DFT results

Crystal; System; Method; Remark; ETS − EIS without zero-point energy [eV]
F diffusion toward the bulk at the N-terminated (101̄1) face of ε-phase TaN; F coverage 4.8 nm⁻² (4 per cell), least strongly bound atom, lowest-energy subsurface site at depth ≤ 2.15 Å → lowest-energy site at depth 2.15–4.3 Å, others stay on the surface; rev-vdW-DF2; "not checked against measurements; metastable, as a structure with a displaced host atom lies lower; the saddle leads to a state with a displaced host atom; not the effective barrier, as the route passes a lower minimum that would trap the atom"; 0.81
outward hopping of F at the Si termination of ZrSi₂(021); axes c < a < b, the most weakly bound atom of an adsorbed layer of 4.9 F atoms/nm² (3 per cell), with the others left on the surface, from its most stable site up to 2.58 Å deep to that on the surface; BEEF-vdW on rescaled rev-vdW-DF2 geometries; "not checked against measurements; metastable, as a structure with another adatom moved lies lower; the saddle leads to a state with another adatom moved; not the effective barrier, as the route passes a lower minimum that would trap the atom"; 0.75
Si out-diffusion at the Al/Ru-terminated RuAl(110) surface; 1.3 Si·nm⁻², most stable 2.15–4.3 Å subsurface site → most stable surface site; rev-vdW-DF2; "not checked against measurements; metastable, as a structure with a displaced host atom lies over 1 eV lower; the saddle leads to a state with a displaced host atom; not the effective barrier, as the route passes a lower minimum that would trap the atom"; 0.08
outward migration of phosphorus at Ru(101̄1); 1.5 P·nm⁻², most stable 2.15–4.3 Å subsurface site → most stable surface site; r2SCAN+rVV10 on rescaled rev-vdW-DF2 geometries; "not checked against measurements; metastable, as a structure with a displaced host atom lies over 1 eV lower; the saddle leads to a state with a displaced host atom; not the effective barrier, as the route passes a lower minimum that would trap the atom"; 0.09
out-diffusion of P toward the Si/Ti-terminated C54 TiSi₂(131) surface; a < b < c setting, P coverage 1.4 nm⁻², outward, lowest-energy site ≤ 2.15 Å deep → lowest-energy surface site; BEEF-vdW on rescaled rev-vdW-DF2 geometries; "not checked against measurements; a host atom moved far off its site; metastable, as a structure with a displaced host atom lies over 1 eV lower; the saddle leads to a state with a displaced host atom; not the effective barrier, as the route passes a lower minimum that would trap the atom"; 0.23
F out-diffusion at the Co/Si-terminated CoSi(100) surface; fluorine at 1.3 atoms per nm², moving from its lowest energy minimum at depths of 2.15 to 4.3 Å to its lowest at depths up to 2.15 Å; rev-vdW-DF2; "not checked against measurements; the saddle leads to a state with a displaced host atom; not the effective barrier, as the route passes a lower minimum that would trap the atom"; 0.05
outward hopping of O at the Si termination of NbSi₂(101̄2); surface coverage of 4.9 O atoms per nm², 5 per supercell, most weakly adsorbed atom going from its most favorable site no deeper than 2.15 Å to its most favorable surface site, the rest left on the surface; BEEF-vdW on rescaled rev-vdW-DF2 geometries; "not checked against measurements; a lower route may have been missed; the saddle leads to a state with another adatom moved; not the effective barrier, as the route passes a lower minimum that would trap the atom"; 0.29
near-surface P diffusion into the Si-terminated PtSi(011) slab; b < a < c setting, P coverage 1.3 nm⁻², lowest-energy site ≤ 2.37 Å deep → lowest-energy site 2.37–4.73 Å deep; rev-vdW-DF2; "not checked against measurements; metastable, as a structure with a displaced host atom lies over 1 eV lower; the saddle leads to a state with a displaced host atom; not the effective barrier, as the route passes a lower minimum that would trap the atom"; 1.84
migration of the O atom deeper into tetragonal WSi₂ at its Si-terminated (112) surface; 1.2 O atoms/nm², from the lowest-energy site within 2.15 Å below the surface to the lowest-energy site at a depth of 2.15–4.3 Å; rev-vdW-DF2; "not checked against measurements; a host atom moved far off its site; not the effective barrier, as the route passes a lower minimum that would trap the atom"; 1.21